When Pca2₁ HfO2 with 6.25% Ca on cation sites, compensated by vacancies on 3.12% of O sites (ε = -2% (biaxial), (001) film, Hf30Ca2O62 SQS supercell, uniform P reversal, oxygen moving across the cation planes via a Pbcm structure) is calculated with r2SCAN+rVV10, the anion switching displacement relative to the cations (mean) is 0.689 Å and the average dynamical charge per anion along the switching path is -1.95 e.
We ran r2SCAN+rVV10 on polar orthorhombic (Pca21) HfO2 with N on 3.12% of the anion sites and compensating vacancies on 1.56% of the O sites ((111) film at -2% biaxial strain, Hf32O61N2 cell, uniform polarization reversal with oxygen crossing the cation planes, through Pbcm) and found that its anion switching displacement relative to the cations (mean) is 0.677 Å and its average dynamical charge per anion along the switching path is -2.03 e.
When Pca2₁ Hf0.25Zr0.75O2 with 12.5% Y on cation sites, compensated by vacancies on 3.12% of O sites (fully relaxed at zero stress, one Zr21Hf7Y4O62 special quasirandom structure, uniform switching path that exchanges the polar and spacer layers) is calculated with r2SCAN+rVV10 (remark: a more distorted form of the stress-free polar phase is lower), the anion switching displacement relative to the cations (mean) is 0.458 Å and the average dynamical charge per anion along the switching path is -1.98 e.
When (Be, Zr)-codoped w-AlN with Be on 12.5% and Zr on 12.5% of cation sites (σ = 0, Al36Be6Zr6N48 SQS (one configuration), homogeneous P reversal, wurtzite → h-BN-like → inverted wurtzite) is calculated with r2SCAN+rVV10, the anion switching displacement relative to the cations (mean) is 1.082 Å and the average dynamical charge per anion along the switching path is -2.95 e.
When cation-codoped polar orthorhombic ZrO2 containing Mg (3.12% of cation sites) and W (3.12% of cation sites) (zero stress, single Zr30MgWO64 SQS, homogeneous polarization switching via Pbcm, O ions crossing the cation planes) is calculated with r2SCAN+rVV10, the anion switching displacement relative to the cations (mean) is 0.708 Å and the average dynamical charge per anion along the switching path is -2.02 e.
We ran r2SCAN+rVV10 on cation-codoped polar orthorhombic ZrO2 containing Ba (6.25% of cation sites) and Nb (12.5% of cation sites) (zero stress, single Zr26Nb4Ba2O64 SQS, homogeneous polarization switching via the tetragonal phase) and found that its anion switching displacement relative to the cations (mean) is 0.593 Å and its average dynamical charge per anion along the switching path is -1.93 e.
We ran r2SCAN+rVV10 on wurtzite Al0.75Sc0.25N with Si on 4.17% of the cation sites and C on 4.17% of the anion sites (stress-free, one quasi-random Al34Sc12Si2C2N46 cell, uniform polarization reversal through the layered hexagonal structure) and found that its anion switching displacement relative to the cations (mean) is 1.082 Å and its average dynamical charge per anion along the switching path is -3.06 e.
When cation-codoped polar orthorhombic ZrO2 containing Ga (3.12% of cation sites) and V (3.12% of cation sites) (zero stress, single Zr30GaVO64 SQS, homogeneous polarization switching via Pbcm, O ions crossing the cation planes) is calculated with r2SCAN+rVV10, the anion switching displacement relative to the cations (mean) is 0.773 Å and the average dynamical charge per anion along the switching path is -2.03 e.
We ran r2SCAN+rVV10 on polar orthorhombic (Pca21) Hf0.5Zr0.5O2 with Gd on 12.5% of the cation sites and F on 6.25% of the anion sites (stress-free, one quasi-random Hf14Zr14Gd4O60F4 cell, uniform polarization reversal with oxygen crossing the cation planes, through Pbcm) and found that its anion switching displacement relative to the cations (mean) is 0.732 Å and its average dynamical charge per anion along the switching path is -1.89 e.
When HfO2 (Pca2₁) doped with Sn at 6.25% of the cation sublattice (ε = -2% (biaxial), (001) film, Hf30Sn2O64 SQS supercell, uniform P reversal, oxygen moving across the cation planes via a Pbcm structure) is calculated with r2SCAN+rVV10, the anion switching displacement relative to the cations (mean) is 0.684 Å and the average dynamical charge per anion along the switching path is -1.99 e.
We ran r2SCAN+rVV10 on Pca2₁ Hf0.5Zr0.5O2 with an uncompensated oxygen-vacancy concentration of 3.12% of the O sublattice (ε = 0% (biaxial), (111) film, Hf16Zr16O62 SQS supercell, uniform P reversal, spacer and polar layers trading places) and found that its anion switching displacement relative to the cations (mean) is 0.583 Å and its average dynamical charge per anion along the switching path is -2.02 e.
When wurtzite AlN with Fe on 8.33% of the cation sites (stress-free, one quasi-random Al44Fe4N48 cell, uniform polarization reversal through the layered hexagonal structure) is calculated with r2SCAN+rVV10 (remark: an electronic state is unsure), the anion switching displacement relative to the cations (mean) is 1.181 Å and the average dynamical charge per anion along the switching path is -2.97 e.
We ran r2SCAN+rVV10 on polar orthorhombic (Pca21) ZrO2 with Y on 3.12% of the cation sites, Gd on 3.12% of the cation sites and compensating vacancies on 1.56% of the O sites (stress-free, one quasi-random Zr30YGdO63 cell, uniform polarization reversal through the tetragonal structure) and found that its anion switching displacement relative to the cations (mean) is 0.527 Å and its average dynamical charge per anion along the switching path is -1.97 e.
When ZrO2 (Pca2₁) doped with Ce at 6.25% of the cation sublattice (ε = +1% (biaxial), (111) film, Zr30Ce2O64 SQS supercell, uniform P reversal, spacer and polar layers trading places) is calculated with r2SCAN+rVV10, the anion switching displacement relative to the cations (mean) is 0.537 Å and the average dynamical charge per anion along the switching path is -1.96 e.
We ran r2SCAN+rVV10 on cation-codoped polar orthorhombic ZrO2 containing Sc (6.25% of cation sites) and Mo (3.12% of cation sites) (fully relaxed at zero stress, one Zr29Sc2MoO64 special quasirandom structure, uniform switching path that exchanges the polar and spacer layers) and found that its anion switching displacement relative to the cations (mean) is 0.566 Å and its average dynamical charge per anion along the switching path is -1.97 e.
We ran r2SCAN+rVV10 on (Ca, Si)-codoped w-GaN with Ca on 16.7% and Si on 16.7% of cation sites ((0001) film, -2% biaxial strain, Ga32Ca8Si8N48 SQS cell, homogeneous polarization switching via the h-BN-like structure) and found that its anion switching displacement relative to the cations (mean) is 1.328 Å and its average dynamical charge per anion along the switching path is -2.93 e.